Simulation summary

Compound  Space group  Case  Method  Remark  Result
Ni2AlP  P21/c  (010) surface, 8.2 Å film  hybrid DFT (HSE06)  doubtful: it includes the strain energy of another functional's geometry  surface energy σ 1.6 J/m²
V<sub>6</sub>IrNi  Pm-3, #200  Fe<sub>Ir</sub> center, 1 in 4  OFR2  -  DOS within ~0.4 eV of E<sub>F</sub> 0.995 states/eV per atom
Sr<sub>2</sub>AsCl  R-3m, #166  -  TASK  -  calculated E<sub>gap</sub> 2.6 eV
Zr<sub>3</sub>GeO  Cmcm, #63  (110) surface plane, 13.4 Å film  DFT (r2SCAN)  -  work function 3.6 eV
Lu2Ir2O7  Fd-3m  P substituting for O (next to 4 Lu), 1 in 28  r²SCAN+D3(BJ)  -  substitution energy E<sub>sub</sub> 9.3 eV
In<sub>2</sub>PAs  P3m1, #156  neutral V<sub>As</sub> center, 36-atom cell, from the pure elements  DFT (PBEsol)  doubtful  formation energy E<sub>f</sub> 2.1 eV
Rh5PtAl6  C2/m  Cd substituting for Al (next to 6 Al, 2 Pt and 6 Rh), 1 in 18  DFT (r2SCAN)  -  substitution energy E<sub>sub</sub> 2.0 eV
MgScNi<sub>4</sub>  F-43m, #216  neutral V<sub>Sc</sub> center, 24-atom cell, from the pure elements  optB86b-vdW  doubtful: it includes the strain energy of another functional's geometry  formation energy E<sub>f</sub> 3.5 eV
IrSiTe  P2<sub>1</sub>/c, #14  (001) surface plane, 5.8 Å film  LAK  doubtful: it includes the strain energy of another functional's geometry  surface energy σ 0.9 J/m²
MgY<sub>8</sub>S<sub>4</sub>  I4/m, #87  -  SOGGA  -  DOS within ~0.4 eV of E<sub>F</sub> 0.754 states/eV per atom
CaIrP  -  (100) film, about 8 Å thick (on the ordered crystal's own axes), with Ba for the outermost Ca  DFT (r2SCAN)  -  calculated E<sub>gap</sub> 0.0 eV
V<sub>2</sub>WMoTe<sub>8</sub>  P3m1, #156  -  hybrid DFT (HSE06)  -  calculated largest spacing between adjacent energy levels near the Fermi level 0.256 eV; calculated ε(lowest unoccupied) − ε(highest occupied) 0.256 eV; maximum local spin moment 1.412 Bohr magnetons